First-principles data

## Mo3IrPt2 (space group P4/mmm)
PBEsol results
ρ_ph(300 K) in the ab plane: 20.94 μΩ cm
c-axis electron-phonon resistivity at room temperature: 35.53 μΩ cm
electron-phonon interaction constant lambda: 0.784
electron mean free path (EMFP) at room temperature: 5.599 nm

## Ta2W2MoN5 (space group P3m1)
PET-OMat-S (machine-learned potential) results
remark: without LO-TO splitting
highest-frequency Γ mode without LO–TO splitting: 529 cm⁻¹

## ZnSiN2 (space group I-42d), at 1.5 GPa
r2SCAN results
volume: 10.2 A^3/atom

## Fe3Ge (space group Pm-3n)
PBEsol results
remark: without LO-TO splitting
highest-frequency Γ mode without LO–TO splitting: 365 cm⁻¹

## ordered Cs0.25Rb0.25Li0.5Cl (space group Amm2)
rSCAN results
remark: doubtful
reciprocal of the direction-averaged inverse hole effective mass: 1.719 m₀

## Ti2Nb2Ru (space group I4/mmm)
HSE06 results
E_f: -0.33 eV/atom

## ordered In0.4Ga0.6P0.8Sb0.2 (space group Cm)
LDA results
volume: 23.2 A^3/atom

## NbCu3 (space group P4/mmm)
PBEsol results
lowest q = 0 optical phonon frequency ν_opt (minus sign if imaginary): 130.6 cm⁻¹
ρ_ph(300 K) in the ab plane: 10.03 μΩ cm
electron-phonon interaction constant lambda: 0.468
electron mean free path (EMFP) at room temperature: 8.332 nm

## ordered Cs1.5K0.5S (space group P-4m2)
SevenNet-l3i5+D3(BJ) (machine-learned potential) results
E_f: -1.12 eV/atom

## GeCu2O4 (space group Fddd), +1% biaxial strain in the (110) plane
r2SCAN results
net magnetic moment μ: 0.00 μ_B/atom

## CsLi2TeCl (space group I4mm)
PBEsol results
bulk modulus B_0: 14 GPa

## V4CoAg (space group P4/mmm), on the lattice of Ti4CoAg
PBEsol+DMFT results
computed electronic band gap: 0.00 eV

## Pb4HgS3Se2 (space group I4mm)
r2SCAN+SOC results
volume: 26.7 A^3/atom

## SrCaAg3In (space group Cm)
HSE06 results
density of states N(E) averaged over approximately E_F ± 0.4 eV: 0.438 states/eV per atom
mixing enthalpy with respect to Cm Sr2Ag3In and Cm Ca2Ag3In: 4.075 meV atom⁻¹

## BaCaMg (space group I4mm)
rMS-RPBEl results
E_f: -0.02 eV/atom

## CaGa4P4S (space group R3m)
r2SCAN results
computed electronic band gap: 1.31 eV

## Cs2AlCl5 (space group I4mm)
PBEsol results
remark: doubtful
reciprocal of the direction-averaged inverse hole effective mass: 2.759 m₀

## Ti2V2CN3 (space group Imm2)
PET-OMat-S (machine-learned potential) results
bulk modulus B_0: 275 GPa

## V3W5 (space group Im-3m)
PET-OMat-S (machine-learned potential) results
volume: 15.1 A^3/atom

## YAsO2F2 (space group P-4m2)
HSE06 results
threshold energy for strong absorption (10 per micrometer): 3.779 eV
R at 589 nm: 15.02 %
refractive index n (λ = 589 nm): 2.265
optical extinction coefficient at a wavelength of 589 nm: 0.000
refractive index n (λ = 193 nm): 1.998
optical extinction coefficient at a wavelength of 193 nm: 0.782

## alpha-CdSO4, at 8 GPa
HSE06+BSE results
refractive index at λ = 589 nm from the Bethe–Salpeter equation: 1.822

## InAl2NP2 (space group P3m1), at 4 GPa
LDA results
remark: doubtful: the gap is so narrow that the bands may be crossed or inverted
computed minimum direct band gap: 0.028 eV

## ordered AuBr1.5Cl0.5 (space group Pm), at 4 GPa
BEEF-vdW results
volume: 24.8 A^3/atom

## ordered Sn0.25Ge0.75Se2 (space group P-4)
PBEsol results
bulk modulus B_0: 17 GPa

## Sn3Se4Te2 (space group P-3m1)
HSE06 results
density of states N(E) averaged over approximately E_F ± 0.2 eV: 0.091 states/eV per atom

## LiAg2Al3Te6 (space group P31m)
WC results
volume: 26.1 A^3/atom

## Be2TeO (space group Cmmm)
TM results
remark: doubtful: the cell and its end members may not have kept one structure
mixing enthalpy with respect to P42/mnm BeO and P42/mnm BeTe: 396.1 meV atom⁻¹

## Cs2PbSb2 (space group Ibam)
TASK results
computed electronic band gap: 0.90 eV

## CaRu2P2 (space group I4/mmm), on the lattice of CaCo2P2
r2SCAN results
lowest q = 0 optical phonon frequency ν_opt (minus sign if imaginary): 163.2 cm⁻¹

## Nb3S5Te (space group Cm)
rVV10 results
remark: without LO-TO splitting
highest-frequency Γ mode without LO–TO splitting: 358 cm⁻¹

## Ba3LaO4 (space group C2/m), -1.5% biaxial strain in the (001) plane
WC results
volume: 19.1 A^3/atom

## V3WRu2 (space group P4/mmm)
PET-OMAD-S (machine-learned potential) results
volume: 13.5 A^3/atom